First-principles data

Within optB88-vdW//r2SCAN+rVV10, the reaction O-H* + MoCl5 → O-MoCl4* + HCl at a full inhibitor layer of 1,2,4-triazole (bound by triazole + OH* → C2H2N3* + H2O; 3.4 per nm²) on amorphous SiO2 with 4.1 OH per nm² (1.45 nm² cell) (remark: not checked against measurements; one patch of a glass that a learned potential made; the slab has a lower form) is found to have a ΔETS (vs. separated reactants) of 1.90 eV, an activation energy from the adsorbed state of 3.46 eV, a change in transition-state energy due to the inhibitor (inhibited − uninhibited, most favorable site on each) of 2.52 eV, a ΔE, separated reactants → adsorbed products of 0.23 eV and a reaction energy to the fully separated products, referenced to the separated reactants of 0.72 eV.

The reaction Mo(CO)6 → MoC6O6(NH2)* (in which the surface's Si-N bond parts, with what it took from the surface in brackets) at a full inhibitor layer of butylamine (bound by BuNH2 → C4H11N*; 1.7 per nm²), less one molecule per cell, on NH2/NH-terminated amorphous Si3N4 (4.3 NH2/nm², 4.3 NH/nm²) (1.16 nm² cell) was studied in HSE06-D3(BJ)//r2SCAN+rVV10 (remark: not checked against measurements; its edge-sharing tetrahedra may be unusually reactive; one patch of a glass that a learned potential made; the slab has a lower form), where its ΔETS (vs. separated reactants) equals 0.54 eV, its activation energy from the adsorbed state equals 1.25 eV, its change in transition-state energy due to the inhibitor (inhibited − uninhibited, most favorable site on each) equals -0.34 eV and its ΔE, separated reactants → adsorbed products equals -0.91 eV.

Within optB88-vdW//r2SCAN+rVV10, the reaction [C8H10N]* + Ru(EtCp)2 → EtCp* + [C8H10N]Ru(EtCp)* (Ru(EtCp)2 = bis(ethylcyclopentadienyl)ruthenium) at a full inhibitor layer of N,N-dimethylaniline (bound by PhNMe2 → C8H10N* + ½ H2; 2.2 per nm²), less one molecule per cell, on bare TiN(100) (1.78 nm² cell) (remark: not checked against measurements; from a constrained structure, not a true saddle; its electronic state is in doubt) is found to have a ΔETS (vs. separated reactants) of 4.02 eV and an activation energy from the adsorbed state of 5.59 eV.

Within r2SCAN+rVV10, the reaction WF6 → WF5* + F* at a full inhibitor layer of aniline (bound by aniline + OH* → C6H6N* + H2O; 4.5 per nm²), less one molecule per cell, on amorphous Al2O3 with 7.2×10¹⁴ OH/cm² (1.11 nm² cell) (remark: not checked against measurements; an unconfirmed saddle; one patch of a glass that a learned potential made; the slab has a lower form) is found to have a ΔETS (vs. separated reactants) of 0.78 eV, an activation energy from the adsorbed state of 1.68 eV and a change in transition-state energy due to the inhibitor (inhibited − uninhibited, most favorable site on each) of 2.24 eV.